{"compound": "triclinic GaSe₂", "space_group": "P1", "system": "uniaxial strain ε = +0.8% along [100]", "method": "M08-HX", "calculated band gap [eV]": 4.02}